Computed values

InBP2 (space group P3m1), (11-20) surface, 7.3 Å film / PBE+D3(BJ) / electron affinity: 4.2 eV
LiOH (lithium hydroxide), neutral oxygen vacancy (VO) in a sheet, supercell of 24 atoms / PBE+D3(BJ) (remark: doubtful) / E_vac − E_VBM: 5.0 eV
ZnGa2Se4 (zinc gallium selenide) (space group I-4, tetragonal), germanium atom occupying a gallium lattice site (GeGa) (site 2 of 2), 25% Ge doping, +3% biaxial strain in the (001) plane / PBE / lattice parameter along the a axis: 5.799 Å / cell length c: 10.90 Å / doped-site bond distance d_avg, averaged over the 4 nearest neighbours: 2.573 Å / per-atom volume change ΔV/V0: 1.295 %
Ru3IrO8 (space group P2/m), N substituting for O (site 4 of 4), 12.5% N / r2SCAN / DOS within ~0.4 eV of EF: 0.515 states/eV per atom